First-principles data

When S trapped at a vacancy in Ta (Im-3m) (vacancies in equilibrium, under 1 bar of S2, if no compound forms) is calculated with PBEsol on rescaled r²SCAN geometries (remark: not checked against measurements; beyond the dilute limit, so only a formal value), the log10 of the solubility in S atoms per host atom (100 °C) is 5.3, the log10 of the solubility in S atoms per host atom (400 °C) is 1.3 and the log10 of the solubility in S atoms per host atom (800 °C) is -0.5.